- ordered Ta0.5Nb0.5VO5 (Pm, #6): PBE+U CBM effective mass 1.59 m_0
- SrHfBiSb5 (P4/mmm): LDA V/N 26.5 A^3/atom
- ruthenium aluminide (RuAl) (P213, #198): optB88-vdW (remark: doubtful: it includes the strain energy of another functional's geometry) formation energy per atom -0.47 eV per atom; vs lab value: RuAl (Pm-3m): formation enthalpy -120 kJ/mol
- ordered LiIn0.5Al0.5S2 (I-4, #82), neutral vacancy on the lithium sublattice (VLi) (site 2 of 2), 32-atom cell, chemical potentials of the pure elements: PBEsol formation energy 3.94 eV
- cuprite (cuprous oxide), (111)-oriented surface, 9.8-Å-thick slab: PBEsol conduction band minimum below the vacuum level 4.29 eV; vs lab value: Cu2O (cuprite, Pn-3m): electron affinity 3.1 eV (300 K, approximate value)
- Ni (Fm-3m), (001) surface, 6.9 Å film: PBEsol density of states within about 0.2 eV of the Fermi energy 1.779 states/eV per atom, spin polarization P close to the Fermi level -82.74 %, maximum site-projected spin moment 0.763 μ_B
- alpha-cristobalite silica(001) slab, 8.8-Å-thick slab: Vashishta (force field) E_surf 0.32 J m-2; vs lab value: SiO2 (amorphous): mean surface energy 0.259 J/m² (296 K, surface enthalpy, dried precipitated silica gel, heat of solution calorimetry)
- BaFe2TiO6 (R3, #146), niobium substitutional on titanium (NbTi), 1 in every 4 substituted: PBE net spin magnetisation per cell 0.998 μ_B, maximum site-projected spin moment 3.690 μ_B
- δ-GaSe (P63mc), sheet, 1 layer: r²SCAN+D4 hole conductivity effective mass (directional harmonic mean) 2.765 m_0
- ordered TiSi0.75Ge0.25 (Fmmm, #69), antimony substitutional on germanium (SbGe), 1 in every 4 substituted: PBEsol density of states within about 0.4 eV of the Fermi energy 0.638 states/eV per atom
- LiBa3Ru2O9 (P63/mmc), Pt substituting for Ru, 1 in 4: r2SCAN (remark: not the ground state; doubtful) density of states within about 0.4 eV of the Fermi energy 0.317 states/eV per atom, spin polarization P close to the Fermi level 88.87 %
- InAlAsBi (R3m): r2SCAN formation energy per atom -0.23 eV per atom
- NaLiO8Cl2 (Amm2): PBE (remark: doubtful) length of lattice vector a 6.982 Å, lattice parameter c 6.914 Å, average distance between Na and its 8 nearest neighbours 2.609 Å
- HfNbSe4 (P2/m, #10), sheet, 1L: PBE+D3(BJ) E_vac − EF 4.97 eV
- B2 HfCo (Pm-3m), (110) surface, 4.4 Å film: PBEsol (remark: doubtful) magnetic moment per atom 0.00 Bohr magnetons per atom
- Ba2HfO4(001) slab (I4/mmm, #139), 20.4-Å-thick slab: PW91 calculated min. direct gap 2.884 eV